Computed values

[r²SCAN+rVV10] Cl-capped silicon (100)-(2×1) surface, one Cl on each atom of the dimers, reaction SnCl4 → SnCl3* + Cl* (opening one of the surface's Si-Si bonds), supercell area of 1.18 nm²: length of the new Sn-Si bond in the product = 2.64 Å, length of the new Cl-Si bond in the product = 2.11 Å